Relaxed structures from a DFT study of H on P's site in GaAl3P4 (P-43m)

They can include metastable forms and reference structures, such as a clean host or a free molecule. Learned potentials proposed many of the starting structures, and made any amorphous part.

A periodic cell (Al18Ga6HP23, charge +2), relaxed in DD-RSH-CAM:
48
Lattice="-5.4726 -5.4726 5.4726 -5.4726 5.4726 5.4726 -5.4726 0 -10.9453" pbc="T T T"
P -6.858 1.345 -6.821
Al -7.898 -2.451 -5.785
Ga -10.956 -0.011 -5.456
Ga -5.486 0.005 -5.428
Al -8.21 2.739 -5.449
P -12.22 -1.491 -4.089
P -9.565 1.352 -4.117
P -6.856 -1.39 -4.037
H -9.597 -4.103 -3.252
Al -2.803 0 -2.767
Al -10.905 2.721 -2.77
Al -8.24 0.011 -2.711
Al -10.864 -2.833 -2.634
P -4.113 -1.382 -1.373
P -12.284 1.322 -1.419
P -6.868 1.376 -1.375
P -9.624 4.107 -1.353
P -6.867 -4.076 -1.344
P -9.561 -1.388 -1.342
Al -8.205 -2.726 0.049
Ga -10.947 -0.015 0.034
Ga -5.499 -0.015 -0.018
Al -8.217 2.736 0
P -4.122 1.367 1.34
P -9.632 -4.053 1.388
P -6.829 -1.379 1.396
P -1.405 -1.398 1.398
P -12.435 -1.27 1.397
P -9.567 1.359 1.369
P -6.877 4.104 1.379
Al -5.444 -2.781 2.689
Al -8.208 -0.011 2.744
Al -2.764 0.042 2.711
Al -5.506 2.7 2.702
Al -11.017 -2.681 2.752
Al -13.782 0.09 2.844
Al -10.927 2.692 2.751
P -6.878 -4.081 4.057
P -9.578 -1.377 4.099
P -4.13 -1.37 4.069
P -6.845 1.354 4.112
P -4.068 4.059 4.055
Ga -5.775 5.165 5.152
Al -8.225 -2.74 5.478
Ga -10.969 -0.036 5.462
Al -8.241 2.701 5.454
P -9.562 1.314 6.825
Al -8.173 -0.052 8.15

A periodic cell (Al18Ga6HP23, charge +1, net moment 1 μB), relaxed in DD-RSH-CAM:
48
Lattice="-5.4726 -5.4726 5.4726 -5.4726 5.4726 5.4726 -5.4726 0 -10.9453" pbc="T T T"
P -6.912 -1.388 -9.501
Al -8.294 -0.06 -8.119
P -6.922 1.353 -6.816
P -9.582 -1.502 -6.685
Ga -5.452 0.03 -5.5
Al -8.066 -2.829 -5.362
Ga -10.961 -0.009 -5.439
Al -8.255 2.756 -5.445
H -8.51 -4.083 -4.12
P -6.794 -1.346 -4.086
P -9.594 1.376 -4.083
Al -8.204 0.009 -2.754
Al -11.129 -2.71 -2.693
Al -2.759 0.012 -2.738
Al -10.925 2.769 -2.727
P -9.553 -1.447 -1.453
P -9.537 4.247 -1.499
P -6.813 -4.053 -1.373
P -12.276 1.359 -1.379
P -6.856 1.379 -1.376
P -4.089 -1.353 -1.349
P -15.087 -1.297 -1.292
Al -8.217 2.804 -0.067
Al -8.202 -2.738 0.008
Ga -10.887 -0.025 -0.048
Ga -5.489 0.013 0.019
Ga -0.193 -0.01 0.017
P -12.288 -1.365 1.322
P -9.554 1.401 1.324
P -9.584 -4.082 1.368
P -6.851 -1.366 1.391
P -4.137 1.361 1.447
P -6.87 4.11 1.377
Al -13.546 0.127 2.617
Al -10.956 -2.726 2.74
Al -8.216 0.024 2.73
Al -10.895 2.758 2.737
Al -5.489 -2.735 2.77
Al -5.505 2.772 2.78
P -6.909 -4.059 4.116
P -9.592 -1.355 4.1
P -6.853 1.37 4.128
Al -8.285 -2.737 5.509
Ga -10.965 -0.004 5.48
Al -8.233 2.726 5.493
P -6.919 -1.351 6.853
P -9.615 1.381 6.861
Al -8.255 0.038 8.239

A periodic cell (Al18Ga6HP23), relaxed in DD-RSH-CAM with forces of up to 0.11 eV/Å left:
48
Lattice="-5.4726 -5.4726 5.4726 -5.4726 5.4726 5.4726 -5.4726 0 -10.9453" pbc="T T T"
Al -8.304 -0.093 -8.09
P -6.945 1.381 -6.848
P -9.614 -1.524 -6.663
Ga -5.465 0.058 -5.545
Al -8.289 2.793 -5.493
Al -8.032 -2.837 -5.382
Ga -11.003 -0.035 -5.404
Ga -11.039 -5.068 -5.037
H -8.32 -4.09 -4.129
P -6.767 -1.34 -4.112
P -9.593 1.378 -4.103
Al -11.072 -3.027 -3.013
Al -8.229 -0.032 -2.771
Al -5.485 2.732 -2.751
Al -10.94 2.792 -2.768
Al -13.757 -0.001 -2.65
Al -2.753 0.015 -2.715
P -9.604 -1.563 -1.584
P -9.526 4.243 -1.515
P -6.796 -4.056 -1.37
P -12.25 1.353 -1.406
P -6.87 1.361 -1.395
P -4.103 -1.349 -1.336
P -15.182 -1.167 -1.155
Ga -10.874 -0.101 -0.133
Al -8.21 2.8 -0.068
Al -8.226 -2.725 -0.038
Ga -5.496 0.037 0.049
P -12.277 -1.387 1.297
P -9.57 1.369 1.282
P -9.574 -4.09 1.353
P -6.865 -1.376 1.385
P -1.442 -1.343 1.418
P -6.867 4.11 1.391
P -4.138 1.389 1.487
Al -13.506 0.117 2.603
Al -8.222 0.029 2.724
Al -10.884 2.752 2.722
Al -5.535 -2.766 2.802
Al -5.486 2.834 2.856
P -9.619 -1.347 4.09
P -6.859 1.374 4.135
P -6.922 -4.094 4.164
Al -8.297 -2.716 5.494
Ga -10.957 0.008 5.502
Al -8.229 2.74 5.513
P -6.948 -1.378 6.897
P -9.607 1.384 6.891

A periodic cell (Al18Ga6HP23, charge -1, net moment 1 μB), relaxed in DD-RSH-CAM with forces of up to 0.11 eV/Å left:
48
Lattice="-5.4726 -5.4726 5.4726 -5.4726 5.4726 5.4726 -5.4726 0 -10.9453" pbc="T T T"
P -6.694 -1.211 -9.662
Al -8.18 -0.057 -8.223
P -9.494 -1.486 -6.82
P -6.937 1.348 -6.775
Ga -10.596 -5.072 -5.471
Ga -10.873 -0.057 -5.505
Ga -5.555 -0.081 -5.478
Al -8.255 2.789 -5.458
Al -8.405 -3.169 -5.388
P -6.977 -1.516 -4.153
P -12.205 -1.482 -4.118
P -9.584 1.379 -4.099
P -4.156 1.351 -4.14
H -9.719 -3.999 -2.868
Al -13.598 -0.067 -2.781
Al -8.214 -0.031 -2.773
Al -2.733 0.017 -2.779
Al -10.954 2.804 -2.778
Al -5.499 -2.712 -2.745
Al -10.93 -2.837 -2.578
P -9.556 4.193 -1.457
P -6.832 -4.076 -1.352
P -4.075 -1.366 -1.4
P -12.3 1.379 -1.433
P -6.854 1.38 -1.418
P -9.579 -1.346 -1.341
Al -8.216 2.785 -0.066
Al -8.217 -2.73 0.01
Ga -10.972 0.031 -0.004
Ga -5.46 0.019 -0.039
P -6.826 4.101 1.344
P -12.378 -1.295 1.393
P -6.829 -1.349 1.352
P -9.573 1.417 1.351
P -4.078 1.358 1.358
Al -13.766 0.283 2.627
Al -10.965 -2.701 2.701
Al -5.448 -2.724 2.705
Al -8.196 0.034 2.719
Al -5.446 2.743 2.727
P -6.823 -4.106 4.025
P -9.551 -1.367 4.088
P -6.808 1.367 4.11
Al -8.162 -2.773 5.43
Ga -10.905 0.025 5.468
Al -8.113 2.817 5.479
P -9.483 1.389 6.831
P -9.575 -1.328 9.545

A periodic cell (Al18Ga6HP23, charge -2), relaxed in DD-RSH-CAM:
48
Lattice="-5.4726 -5.4726 5.4726 -5.4726 5.4726 5.4726 -5.4726 0 -10.9453" pbc="T T T"
Al -8.261 -0.113 -8.126
P -6.936 1.367 -6.852
P -9.527 -1.567 -6.697
Ga -5.458 -0.009 -5.588
Ga -10.924 -0.075 -5.46
Al -8.24 2.813 -5.502
Al -8.147 -3.114 -5.199
Ga -10.96 -5.003 -5.105
P -6.797 -1.385 -4.17
P -12.295 -1.447 -4.075
P -9.562 1.381 -4.137
Al -10.896 -3.115 -2.927
Al -8.184 -0.023 -2.806
Al -2.734 0.029 -2.791
Al -10.925 2.774 -2.769
Al -13.662 -0.034 -2.709
H -9.605 -4.104 -2.442
P -9.488 4.223 -1.565
P -9.58 -1.455 -1.54
P -4.059 -1.352 -1.39
P -12.261 1.373 -1.418
P -6.828 1.381 -1.432
P -15.129 -1.192 -1.242
Al -8.19 -2.714 -0.092
Ga -10.906 -0.066 -0.117
Al -8.218 2.799 -0.122
Ga -5.454 0.039 -0.011
P -9.571 -4.08 1.29
P -6.826 -1.366 1.343
P -12.342 -1.292 1.337
P -9.551 1.387 1.276
P -6.841 4.093 1.338
P -1.386 -1.345 1.371
P -4.094 1.38 1.427
Al -13.739 0.463 2.41
Al -10.962 -2.698 2.651
Al -8.192 0.034 2.689
Al -10.902 2.765 2.697
Al -5.466 -2.747 2.753
Al -5.441 2.822 2.802
P -6.889 -4.087 4.064
P -9.577 -1.356 4.056
P -12.262 1.401 4.054
P -6.81 1.359 4.098
Ga -10.942 0.019 5.441
Al -8.22 -2.726 5.452
Al -8.174 2.743 5.478
P -9.546 1.364 6.835

A periodic cell (Al18Ga6HP23, charge -4), relaxed in DD-RSH-CAM:
48
Lattice="-5.4726 -5.4726 5.4726 -5.4726 5.4726 5.4726 -5.4726 0 -10.9453" pbc="T T T"
Al -8.203 -0.067 -8.185
P -6.812 1.421 -6.999
P -9.54 -1.455 -6.796
Ga -5.478 0.001 -5.628
Al -8.187 2.718 -5.575
Ga -10.63 -5.192 -4.955
Al -8.466 -2.962 -5.017
P -6.819 -1.336 -4.178
P -12.318 -1.367 -4.092
P -9.586 1.382 -4.142
Al -10.603 -2.958 -3.18
Al -5.495 -2.708 -2.789
Al -8.204 -0.011 -2.794
Al -2.676 0.05 -2.759
Al -13.681 -0.014 -2.714
Al -11.015 2.687 -2.708
H -9.636 -4.17 -2.442
P -9.603 -1.381 -1.477
P -9.535 4.113 -1.521
P -4.071 -1.363 -1.42
P -6.829 1.386 -1.422
P -12.423 1.405 -1.288
Al -8.205 -2.726 -0.125
Ga -10.992 -0.049 -0.08
Al -8.251 2.76 -0.089
Ga -5.454 0.016 -0.035
P -9.535 -4.114 1.288
P -12.351 -1.388 1.338
P -6.843 -1.375 1.321
P -9.59 1.376 1.313
P -6.85 4.081 1.323
P -4.077 1.37 1.352
Al -13.925 0.31 2.287
Al -10.939 -2.736 2.633
Al -8.215 0.016 2.679
Al -5.427 2.777 2.729
Al -5.483 -2.736 2.753
P -12.347 1.342 3.974
P -6.776 -4.139 4.138
P -9.573 -1.38 4.052
P -6.839 1.378 4.053
Al -8.156 -2.726 5.438
Ga -10.981 0.031 5.399
Ga -5.475 -0.049 5.444
Al -8.2 2.735 5.471
P -9.594 1.363 6.816
P -6.854 4.064 6.833
P -9.618 -1.32 9.608

A periodic cell (Al18Ga6HP23, charge -3, net moment 1 μB), relaxed in DD-RSH-CAM:
48
Lattice="-5.4726 -5.4726 5.4726 -5.4726 5.4726 5.4726 -5.4726 0 -10.9453" pbc="T T T"
Al -8.224 -0.087 -8.14
P -6.857 1.405 -6.925
P -9.528 -1.507 -6.727
Ga -5.461 0.004 -5.597
Ga -10.934 -0.06 -5.465
Al -8.205 2.768 -5.53
Al -8.295 -3.032 -5.087
Ga -10.802 -5.106 -5.035
P -6.8 -1.347 -4.16
P -12.301 -1.406 -4.069
P -9.569 1.386 -4.129
Al -10.732 -3.029 -3.032
Al -5.461 -2.701 -2.767
Al -8.19 -0.011 -2.786
Al -2.704 0.044 -2.757
Al -13.667 -0.021 -2.699
Al -10.966 2.732 -2.722
H -9.617 -4.14 -2.389
P -9.584 -1.409 -1.489
P -9.508 4.17 -1.53
P -4.065 -1.353 -1.389
P -6.826 1.389 -1.412
P -15.105 -1.261 -1.282
P -12.344 1.396 -1.334
Al -8.191 -2.716 -0.091
Ga -10.947 -0.051 -0.082
Al -8.236 2.782 -0.091
Ga -5.451 0.032 -0.007
P -9.551 -4.089 1.307
P -9.569 1.387 1.313
P -6.847 4.092 1.344
P -6.829 -1.368 1.35
P -1.385 -1.382 1.379
P -12.353 -1.327 1.351
P -4.082 1.377 1.407
Al -13.845 0.412 2.355
Al -10.954 -2.706 2.655
Al -8.201 0.028 2.699
Al -5.468 -2.74 2.77
Al -5.434 2.801 2.776
P -12.307 1.375 4.023
P -6.825 -4.114 4.123
P -9.572 -1.366 4.069
P -6.823 1.371 4.09
Ga -10.963 0.027 5.431
Al -8.185 -2.724 5.462
Al -8.189 2.739 5.487
P -9.571 1.364 6.838

A periodic cell (Al18Ga6HP23, charge +2), relaxed in HSE06:
48
Lattice="-5.4726 -5.4726 5.4726 -5.4726 5.4726 5.4726 -5.4726 0 -10.9453" pbc="T T T"
P -6.892 1.323 -6.816
P -9.566 -1.492 -6.735
Ga -10.931 -0.01 -5.479
Ga -5.435 -0.008 -5.493
Al -8.096 -2.829 -5.388
Al -8.244 2.719 -5.434
H -8.711 -4.101 -4.124
P -6.792 -1.383 -4.105
P -9.592 1.35 -4.094
Al -8.172 0.007 -2.779
Al -2.772 -0.008 -2.779
Al -10.922 2.737 -2.736
Al -11.261 -2.441 -2.425
P -9.549 4.202 -1.492
P -6.809 -4.076 -1.392
P -9.501 -1.381 -1.388
P -4.083 -1.364 -1.366
P -12.287 1.341 -1.375
P -6.842 1.369 -1.395
Al -8.199 2.782 -0.072
Al -8.183 -2.771 0.014
Ga -10.892 0.001 -0.009
Ga -5.497 -0.021 -0.019
P -12.298 -1.365 1.32
P -9.544 1.397 1.324
P -6.853 4.11 1.347
P -9.592 -4.097 1.351
P -6.836 -1.389 1.374
P -1.419 -1.414 1.41
P -4.132 1.313 1.388
Al -13.57 0.092 2.638
Al -10.947 -2.733 2.731
Al -5.46 -2.746 2.732
Al -8.199 0.002 2.711
Al -10.887 2.742 2.731
Al -5.511 2.703 2.697
Al -2.801 -0.052 2.777
P -6.886 -4.079 4.083
P -9.562 -1.378 4.082
P -6.837 1.342 4.101
P -4.09 4.076 4.075
Ga -5.805 5.157 5.172
Ga -10.949 -0.032 5.439
Al -8.278 -2.772 5.494
Al -8.235 2.688 5.454
P -6.886 -1.363 6.812
P -9.613 1.356 6.822
Al -8.24 0.042 8.188

A periodic cell (Al18Ga6HP23, charge +2), relaxed in DD-RSH-CAM:
48
Lattice="-5.4726 -5.4726 5.4726 -5.4726 5.4726 5.4726 -5.4726 0 -10.9453" pbc="T T T"
P -6.896 1.324 -6.818
P -9.562 -1.496 -6.738
Ga -10.931 -0.01 -5.48
Ga -5.436 -0.011 -5.492
Al -8.1 -2.834 -5.387
Al -8.244 2.719 -5.434
H -8.715 -4.107 -4.13
P -6.799 -1.389 -4.1
P -9.589 1.354 -4.09
Al -8.173 0.007 -2.779
Al -2.769 -0.007 -2.777
Al -10.922 2.737 -2.734
Al -11.26 -2.445 -2.428
P -9.545 4.2 -1.496
P -6.815 -4.072 -1.398
P -9.497 -1.389 -1.395
P -4.078 -1.366 -1.37
P -12.291 1.343 -1.378
P -6.845 1.373 -1.399
Al -8.198 2.783 -0.073
Al -8.184 -2.773 0.014
Ga -10.889 -0.001 -0.012
Ga -5.497 -0.021 -0.02
P -12.301 -1.367 1.322
P -9.54 1.401 1.327
P -9.589 -4.095 1.355
P -6.84 -1.393 1.377
P -1.421 -1.416 1.417
P -4.129 1.316 1.393
P -6.856 4.107 1.351
Al -13.573 0.094 2.633
Al -10.947 -2.732 2.73
Al -5.46 -2.745 2.732
Al -8.199 0.002 2.71
Al -10.886 2.743 2.732
Al -5.509 2.705 2.7
Al -2.801 -0.052 2.778
P -6.888 -4.072 4.081
P -9.559 -1.381 4.079
P -6.841 1.346 4.098
P -4.084 4.076 4.074
Ga -5.799 5.164 5.18
Ga -10.95 -0.031 5.438
Al -8.279 -2.772 5.495
Al -8.233 2.69 5.456
P -6.891 -1.365 6.814
P -9.61 1.361 6.825
Al -8.24 0.043 8.188

A periodic cell (Al18Ga6HP23, charge +1, atomic moments summing to 0.4 μB), relaxed in r2SCAN:
48
Lattice="-5.4726 -5.4726 5.4726 -5.4726 5.4726 5.4726 -5.4726 0 -10.9453" pbc="T T T"
P -6.767 -1.296 -9.616
P -6.853 1.357 -6.804
Al -8.148 -2.697 -5.656
Ga -10.912 -0.006 -5.484
Al -8.207 2.772 -5.458
Ga -5.517 -0.026 -5.432
P -12.164 -1.492 -4.113
P -6.91 -1.433 -4.087
P -9.559 1.377 -4.122
P -4.173 1.411 -4.109
H -9.583 -4.077 -3.022
Al -13.598 -0.06 -2.814
Al -2.773 0.02 -2.778
Al -10.921 2.757 -2.781
Al -8.225 0.011 -2.734
Al -10.839 -2.823 -2.595
P -4.1 -1.362 -1.39
P -12.284 1.347 -1.438
P -6.853 1.385 -1.384
P -6.833 -4.066 -1.321
P -9.563 -1.338 -1.319
P -9.617 4.111 -1.344
Al -8.211 -2.715 0.04
Ga -10.966 0.032 0.029
Ga -5.465 0.014 -0.032
Al -8.201 2.749 0.002
P -4.086 1.38 1.324
P -6.821 -1.348 1.364
P -12.432 -1.233 1.404
P -9.562 1.376 1.372
P -6.838 4.124 1.364
Al -11.003 -2.664 2.739
Al -5.432 -2.738 2.67
Al -8.187 0.013 2.744
Al -2.709 0.034 2.69
Al -10.942 2.722 2.737
Al -5.471 2.721 2.699
Al -13.785 0.124 2.875
P -6.834 -4.082 4.022
P -4.093 -1.35 4.04
P -9.553 -1.366 4.095
P -6.815 1.376 4.112
Al -8.169 -2.743 5.448
Ga -10.919 -0.01 5.47
Al -8.174 2.771 5.453
P -9.508 1.352 6.816
P -9.525 -1.388 9.502
Ga -10.932 -0.013 10.754

A periodic cell (Al18Ga6HP23, charge -1, atomic moments summing to 0.4 μB), relaxed in r2SCAN:
48
Lattice="-5.4726 -5.4726 5.4726 -5.4726 5.4726 5.4726 -5.4726 0 -10.9453" pbc="T T T"
Al -8.272 -0.062 -8.135
P -6.91 1.364 -6.835
P -9.59 -1.487 -6.732
Al -8.039 -2.823 -5.452
Ga -5.482 0.03 -5.511
Al -8.247 2.798 -5.488
Ga -10.972 -0.057 -5.409
Ga -10.967 -5.084 -5.131
H -8.342 -3.987 -4.25
P -6.797 -1.344 -4.1
P -9.572 1.375 -4.119
P -12.29 -1.479 -4.042
Al -10.858 -3.165 -2.925
Al -10.928 2.777 -2.775
Al -13.684 -0.068 -2.699
Al -8.236 -0.022 -2.744
Al -2.783 0.028 -2.737
P -9.609 -1.497 -1.493
P -6.839 -4.073 -1.356
P -12.243 1.343 -1.445
P -6.867 1.372 -1.376
P -9.56 4.181 -1.432
P -4.111 -1.358 -1.345
P -15.139 -1.22 -1.222
Ga -10.934 -0.074 -0.07
Al -8.221 -2.71 -0.017
Ga -5.493 0.027 0.033
Al -8.234 2.77 -0.03
P -9.582 1.352 1.335
P -9.619 -4.058 1.353
P -6.851 -1.363 1.396
P -12.403 -1.272 1.376
P -1.406 -1.337 1.395
P -4.145 1.386 1.446
P -6.873 4.112 1.387
Al -13.805 0.29 2.65
Al -11.017 -2.682 2.715
Al -10.93 2.737 2.742
Al -5.504 -2.775 2.775
Al -8.221 0.017 2.757
Al -5.486 2.812 2.836
P -6.921 -4.092 4.116
P -9.622 -1.356 4.112
P -6.845 1.356 4.149
Al -8.256 -2.726 5.492
Ga -10.971 0.016 5.49
Al -8.21 2.748 5.51
P -9.566 1.351 6.873
